Task: estimate the r2SCAN result for Ca3O8Sn2Sr [Amm2, #38] (remark: doubtful: the cell and its end members may not have kept one structure).
Answer: enthalpy of mixing ΔH_mix from the I4/mmm end members Sr2SnO4 and Ca2SnO4 7.183 meV per atom